Q: What does PBEsol give for layered hexagonal Al₀.₆₇Sc₀.₃₃N alloyed with Zn and Hf (4.17% and 4.17% of the cation sublattice, respectively), flat layers imposed (zero external stress, random alloy modelled by one Al₂₈Sc₁₆Hf₂Zn₂N₄₈ SQS) (remark: not checked against measurements)?
A: The total energy relative to the wurtzite structure is 25.1 meV per formula unit.

Q: What does PBE0-D3(BJ)/SMD//B3LYP-D4 give for the aqueous cleavage of the Zr-O bond of Zr(OH)3-OZr(OH)3 (a cluster model of ZrO2) by NH2OH (by its O) (3 further explicit waters, etchant at 1 mol/L, a path on which the metal first binds the new group) (remark: this method missed its lab check; the metal has fewer neighbors than in many solids, so may react far more easily than its film; the metal may hold too few waters; ωB97M-V's barriers on metals are below measured ones; forms with a further bridge, which can be much lower, were left out)?
A: The ΔG‡ at 25 °C (maximum rise in G from the reactants or any prior minimum) is 44.1 kJ mol⁻¹ and the log10 of the Eyring rate constant per bond (s⁻¹) at 25 °C and 1 M etchant is 5.1.

Task: estimate the RPBE at r2SCAN's lattice result for the point defect F_N in gallium nitride (charge 0, C1 symmetry, local vibrational mode: the only one, in a phonon gap) (remark: its lab check passed, but had no case like this).
Answer: harmonic vibrational wavenumber 414 cm-1

Task: estimate the HSE06 result for a V_In-Sn_In pair in indium phosphide (ground-state configuration in each charge state).
Answer: relaxation volume in charge state -1 with the Fermi level at the valence band maximum -15.6 Å^3, defect relaxation volume in charge state -1 at EF = E_CBM -29.8 Å^3, lower bound over defect orientations of the formation energy change per unit tensile biaxial strain in the (001) plane, charge -1, Fermi level at VBM 45 meV/%, largest (most positive) strain derivative of the formation energy among defect orientations, (001) biaxial tension, charge state -1, Fermi level at the valence band maximum 71 meV/%, lowest slope of formation energy vs. tensile strain among defect orientations, uniaxial stress along [110], charge -1, Fermi level at the valence band maximum 19 meV/% and maximum strain derivative of the defect formation energy over orientations, uniaxial tension along [110], charge state -1, Fermi level at the VBM 48 meV/%

Task: estimate the HSE06 on r2SCAN geometries result for a Ga atom (bonded to 5 O; 2.58 Å from the defect) at interstitial H (charge -1; as a hydroxyl; nearest metals Ga at 2.4 Å, Ga at 2.6 Å, In at 2.6 Å, Ga at 2.7 Å and In at 3.0 Å) in a-In-Ga-O (cation ratio In:Ga = 1:2) (remark: such values missed their lab check; a learned potential made the glass; metals trap two of the electrons, and in HSE06 such forms are almost never as stable as charge +1).
Answer: ⁷¹Ga C_Q 24.9 MHz

Q: What does PBEsol ΔSCF on r2SCAN+rVV10 geometries give for a C atom (bonded to 2 H, O and C; C-O 1.47 Å, C-C 1.50 Å; one of 3 alike) of intact adsorbed Si(OEt)4 on fluorinated monoclinic HfO2(-111), with 18.3 F per nm² (coverage 0.76 per nm²) (remark: its lab check passed, but had no case like this; the surface is metastable, as it has a lower form; a bond of the surface opens)?
A: The binding energy Eb of the carbon 1s level with respect to the vacuum level of the surface without adsorbates (calibrated to one measured line) is 293.37 eV.

Task: estimate the PBEsol result for the point defect Mnᵢ in monoclinic zirconia (P2₁/c, #14) (lowest-energy state along the hop path) (remark: a rival form or path lies close; not checked against measurements).
Answer: relaxation volume in charge state +2 with the Fermi level at the valence band maximum 5.9 Å^3 and defect relaxation volume in charge state +2 at EF = E_CBM 7.8 Å^3

Task: estimate the PBEsol result for the band of the W-O stretch of O bonded to Ga and W (mixed with the Ga-O stretch of O bonded to Ga and W; one mode per cell) at the reacting site after the step O-H* + WF6 → O-WF5* + HF on amorphous InGaZnO₄ slab bearing 6.9 OH per square nanometer of surface (in-plane cell area of 1.2 nm²) (remark: one small patch, and a learned potential made the glass; the product may have lower forms).
Answer: average interatomic distance in the bonds that stretch 1.802 Å

Task: estimate the r²SCAN result for the point defect Cl_O in alpha-alumina (R-3c, #167) (net magnetization 1 μB (q = 0), 0 μB (q = -1)) (remark: one charge is never the lowest (negative U); from an extrapolated curve; such barriers missed their lab check, and real ones can be far lower).
Answer: non-radiative electron-capture barrier by Marcus theory, starting from charge state 0 0.18 eV

Q: What does LC-ωPBE-D3(BJ)/SMD//B3LYP-D4 give for the Si–H bond of the cluster SiH(NH₂)₂–H (hydrogen-rich nitride/polysilazane model) oxidized by aqueous H₂O₂ (3 more waters included explicitly, 1 mol dm⁻³ etchant, oxidation proceeds stepwise) (remark: this method missed its lab check)?
A: The free energy of TS4 (3 hydrogen transfers) relative to the isolated reactants at 25 °C is 24.5 kJ mol⁻¹, the free energy of the adduct INT4 relative to the isolated reactants at 25 °C is -40.3 kJ mol⁻¹, the Gibbs energy of the fifth transition state relative to the separated reactants (H-O forms, Si-H breaks and O-O breaks, 25 °C) is 38.2 kJ/mol and the relative Gibbs energy of the post-reaction complex (25 °C, separated reactants as zero) is -476.9 kJ mol⁻¹.

Task: estimate the DD-PBE0 on r2SCAN geometries result for an extra Sc atom in organosilicate glass (SiCOH) with two methyl groups to three Si (mean over cells' lowest sites) (remark: not checked against measurements; the glass is a bond-switching model).
Answer: trap level Et − Ev (2+/+) 4.88 eV and trap level Et − Ev (+/0) 6.91 eV

Task: estimate the HSE06 result for Ir on Ti's site in rutile TiO2 (P42/mnm) (charge +3, spin 1, about D2h symmetry, nucleus: O with 3 Ti at 1.94 to 1.98 Å, 3.54 Å from the atom with the most spin, mean of 4 alike) (remark: the ground state is unsure).
Answer: ¹⁷O HFC principal value Aii (lowest in magnitude) -0.26 MHz, intermediate-magnitude principal value of the ¹⁷O hyperfine tensor -1.42 MHz, ¹⁷O A-tensor eigenvalue of largest magnitude -2.69 MHz and core contribution to the ¹⁷O Fermi contact term 0.86 MHz

Task: estimate the r²SCAN result for an In atom (with a share of the trapped electrons; neighbours O at 2.21, 2.22, 2.25 and 2.36 Å; nearest metal Zn at 2.72 Å; 1.84 Å from the defect) at an O vacancy with one H 3.8 Å away (charge -1; as H on metal; the missing O was bonded to 3 In and 1 Zn; the metals nearest to the vacant site are Zn at 1.8 Å, In at 1.8 Å, In at 2.2 Å, Zn at 2.9 Å and In at 3.2 Å) in a-In-Zn-O (cation ratio In:Zn = 2:1) (remark: such values missed their lab check, which had only other elements; a learned potential made the glass; it may ionize in a larger cell; metals trap two of the electrons, and in HSE06 such forms are almost never as stable as charge +1).
Answer: ¹¹⁵In C_Q -321 MHz and η (EFG) 0.85

Q: What does r²SCAN give for a Zn atom (bonded to 4 O; 2.59 Å from the defect) at interstitial H (charge -1; as H on metal; nearest metals Zn at 1.7 Å, Zn at 1.7 Å, Zn at 2.1 Å, Zn at 2.6 Å and In at 3.1 Å) in a-In-Zn-O (cation ratio In:Zn = 1:5) (remark: not checked against measurements; a learned potential made the glass; usually not the lowest form at this charge; without the cell's charged background, about 0.2 eV higher per unit of positive charge; with the core hole its sign may differ)?
A: The initial-state Zn 1s binding energy relative to the average for zinc in the defect-free film is -0.34 eV and the Zn 1s binding energy shift in the initial-state approximation, relative to the same atom without the defect is -0.10 eV.

Q: What does TASK give for V_O plus 2 N replacing 2 neighboring O, near the a-SiO₂/a-InGaZnO₄ heterointerface (0.3 angstroms inside the SiO₂ (amorphous) from interface 1) (remark: one site in one model; a metastable level in HSE06; involves a charge at which two N have bonded as N2 or its anion; includes a wider rearrangement of the stack; an unsure charge correction; the same calculation in HSE06 missed its lab check)?
A: The +6/+5 CTL referenced to the VBM of amorphous InGaZnO₄ is 0.69 eV.

Q: What does DD-RSH-CAM give for the point defect Ca_Al in YAG (YAG) (Ia-3d, #230) (16a site, CN = 6 (O), d_avg = 1.92 Å)?
A: The closest calcium–oxygen distance, charge state +1 is 2.18 Å, the off-center displacement of Ca (charge state +1) is 0.09 Å, the closest calcium–oxygen distance, charge state -1 is 2.21 Å and the off-center displacement of Ca (charge state -1) is 0.00 Å.